DFT results

* NaLaNb4O12 in I4/mmm, (110) facet: r2SCAN+rVV10 (remark: may be polar) surface energy per unit area 1.2 J/m2
* LuWO4 in P2/c: r2SCANh net spin moment 0.0 μ_B/atom
* orthorhombic ZnSnN2 in Pna2_1, (120) facet: r²SCAN ionization potential 5.1 eV
* Sc3ZrO in P4/mmm: r2SCAN+rVV10 formation enthalpy -1.2 eV per atom
* Sr2AgIn3 in Cm: r²SCAN net spin moment 0.0 μ_B/atom
* beta-Sr2SiO4: HSE largest principal value of the lattice thermal conductivity tensor at room temperature (HSE06, phonon BTE) 2.06 W/m·K
* Li6ZnCl8 in Fm-3m: HSE net spin moment 0.0 μ_B/atom
* YInSe3 in R3m: r2SCAN+rVV10 net spin moment 0.0 μ_B/atom
* Pb9(ClO4)2F16 in R-3, (10-14) facet: r2SCAN+rVV10 surface energy per unit area 0.4 J/m2
* Hg2WO4 in C2/c: r2SCANh net spin moment 0.0 μ_B/atom
* cordierite (Mg2Al4Si5O18): r²SCAN formation enthalpy -3.1 eV per atom; vs experiment: formation enthalpy = -9161.5 kJ/mol (cordierite, 298.15 K)
* Ge2SeS2 in Cc: r2SCAN+rVV10 mass density 3.39 g/cm^3, E_compound − E_competing phases 134 meV atom⁻¹, E_coh per atom 3.60 eV per atom
* LiAsF6·H2O in Imma: r2SCAN+rVV10 volume 10 Å^3/atom
* CuPt-ordered Ga0.5Al0.5As: r²SCAN calculated E_P at the smallest direct gap 12.16 eV
* Ba3Hf2O7 in I4/mmm: r2SCANh calculated E_g 5.0 eV
* CaRu2Ge2 in I4/mmm: r²SCAN B_0 113 GPa